formula, space group, theory, calculated Eg [eV], experimental value
Ag₆Au₂Se₃S, C2, r2SCAN, 0.4, -
lanthanum aluminium oxide (LaAlO₃), Cmcm, HSE06, 6.1, LaAlO3 (perovskite): band gap = 5.6 eV (d-state bandgap)